Crystal & System & Functional & Remark & ¹⁷O NMR quadrupolar coupling parameter C_Q [MHz] & EFG asymmetry parameter η \\
\hline
a-InGaZnO$_{4}$ obtained at a quenching rate of 270 K ps⁻¹ & O atom (bonded to 2 In, 1 Ga and 1 Zn; 3.51 Å from the defect) at an O vacancy holding one H (charge +1; as H on metal; the missing O was bonded to 1 In, 1 Ga and 1 Zn; nearest metals Ga at 1.8 Å, Zn at 1.9 Å, In at 2.2 Å, Zn at 3.2 Å and Ga at 3.2 Å) & r²SCAN & such values missed their lab check; a learned potential made the glass & -1.31 & 0.29 \\